Calculated properties

At the DFT (LDA) level, ScHfRh2 in Fm-3m shows an electronic density of states near the Fermi level (within about 0.4 eV) of 0.709 states/eV per atom.